DFT results

Within PBEsol + Boltzmann transport with a constant relaxation time, TaNiTe2 (Pmna) (r2SCAN structure, axes c < b < a) (remark: the same calculation in r2SCAN missed its lab check on Hall coefficients for a constant mean free path; without dispersion, so weakly bound layers or chains may lie too far apart; so anisotropic that a polycrystal's value can lie far from the mean) is found to have an ordinary low-field Hall coefficient R_H for B ∥ a at 295 K (negative for electrons) of -8.01 ×10⁻¹⁰ m³/C, a weak-field ordinary Hall coefficient at 295 K with the magnetic field along the b axis of 2.07 ×10⁻¹⁰ m³/C, an ordinary part of the weak-field Hall coefficient at 295 K for H//c (R_H < 0 if electron-like) of -13.8 ×10⁻¹⁰ m³/C and an ordinary Hall coefficient R_0 in the weak-field limit at 295 K, averaged over directions (negative for electron-like carriers) of -6.58 ×10⁻¹⁰ m³/C.
Within r2SCAN meta-GGA, an O atom (bonded to 1 In, 1 Ga and 2 Zn; 3.78 Å from the defect) at an O vacancy holding two H (charge +2; as one H on metal and a hydroxyl; the missing O was bonded to 2 In and 1 Zn; nearest metals In at 2.1 Å, In at 2.1 Å, Zn at 2.6 Å, Zn at 3.6 Å and Zn at 3.6 Å) in InGaZnO4 (amorphous, low density, 5.53 g/cm³) (remark: not checked against measurements; a learned potential made the glass; without the cell's charged background, about 0.2 eV higher per unit of positive charge; with the core hole its sign may differ) is found to have an initial-state O 1s core-level binding energy shift relative to the O average in the defect-free film of 0.66 eV and an O 1s binding energy shift in the initial-state approximation, relative to the same atom without the defect of 0.39 eV.